Relaxed structures from a DFT study of the reaction (CH3)3CNH2* → CH3C(CH2)(CH3)NH2* + H* on Mo(110) precovered with 10.7 F per nm²

They can include metastable forms and reference structures, such as a clean host or a free molecule. Learned potentials proposed many of the starting structures, and made any amorphous part.

A slab (F12Mo64), relaxed in rev-vdW-DF2 with the first 32 atoms held:
76
Lattice="10.9074 0 0 -3.6358 10.2836 0 0 0 25" pbc="T T F"
Mo 0 0 6
Mo 2.727 0 6
Mo 5.454 0 6
Mo 8.181 0 6
Mo -0.909 2.571 6
Mo 1.818 2.571 6
Mo 4.545 2.571 6
Mo 7.272 2.571 6
Mo -1.818 5.142 6
Mo 0.909 5.142 6
Mo 3.636 5.142 6
Mo 6.363 5.142 6
Mo -2.727 7.713 6
Mo 0 7.713 6
Mo 2.727 7.713 6
Mo 5.454 7.713 6
Mo 0.909 1.285 8.226
Mo 3.636 1.285 8.226
Mo 6.363 1.285 8.226
Mo 9.089 1.285 8.226
Mo 0 3.856 8.226
Mo 2.727 3.856 8.226
Mo 5.454 3.856 8.226
Mo 8.181 3.856 8.226
Mo -0.909 6.427 8.226
Mo 1.818 6.427 8.226
Mo 4.545 6.427 8.226
Mo 7.272 6.427 8.226
Mo -1.818 8.998 8.226
Mo 0.909 8.998 8.226
Mo 3.636 8.998 8.226
Mo 6.363 8.998 8.226
Mo 0.933 5.134 10.415
Mo 3.671 5.128 10.449
Mo 0.007 7.694 10.413
Mo 2.756 7.696 10.447
Mo 8.17 0.006 10.475
Mo -0.909 2.569 10.49
Mo 1.834 2.57 10.499
Mo 4.549 2.562 10.502
Mo 7.267 2.567 10.49
Mo -1.808 5.122 10.464
Mo 6.367 5.142 10.47
Mo 5.451 7.708 10.479
Mo 8.177 7.713 10.465
Mo -0.899 10.278 10.461
Mo 1.822 10.275 10.469
Mo 7.261 10.277 10.469
Mo -0.754 6.378 12.545
Mo 1.851 6.427 12.518
Mo 0.96 1.211 12.635
Mo 9.133 1.301 12.635
Mo 2.682 3.884 12.62
Mo 7.329 6.461 12.647
Mo -1.711 8.873 12.566
Mo 0.914 8.981 12.599
Mo 6.428 9.027 12.588
Mo 3.56 1.136 12.724
Mo 6.38 1.167 12.65
Mo 0.074 3.895 12.698
Mo 5.523 3.918 12.661
Mo 8.264 3.966 12.696
Mo 4.575 6.429 12.71
Mo 3.664 8.907 12.679
F 4.006 2.966 13.981
F 7.611 0.298 14.117
F 10.344 0.407 14.098
F 6.714 2.877 14.058
F 9.494 3.027 14.132
F 7.677 8.162 14.08
F 4.862 0.303 14.177
F 2.175 1.079 14.323
F 1.386 3.837 14.32
F 5.281 5.255 14.29
F 8.107 5.399 14.277
F 4.216 7.757 14.337
